V-Co-Zn compound V3Co4Zn [#123] by r2SCAN => ρλ along the worst axis 23.9 ×10⁻¹⁶ Ω m², spin polarization of the current 91 %
Ca-Rh-Pd-Zn compound Ca2RhPdZn [#44] by r2SCAN => ρλ along the worst axis 22.6 ×10⁻¹⁶ Ω m²
Ba-Pt compound Ba2Pt [#136] by r2SCAN => ρλ along the worst axis 57.6 ×10⁻¹⁶ Ω m²
TiTaB [Cmcm] by r2SCAN => ρλ along the worst axis 15.7 ×10⁻¹⁶ Ω m²
Sr-Ir-In compound Sr8Ir2In [#12] by r2SCAN => ρλ along the worst axis 40.5 ×10⁻¹⁶ Ω m², spin polarization of the current -4 %
VW [Imma] by r2SCAN => ρλ along the worst axis 8.30 ×10⁻¹⁶ Ω m²
AuBiSb (gold bismuth antimonide) [#5] by r²SCAN+rVV10 => ρλ along the worst axis 101 ×10⁻¹⁶ Ω m²
ThTc4Ge2 [Cmmm] by r2SCAN => ρλ along the worst axis 44.2 ×10⁻¹⁶ Ω m²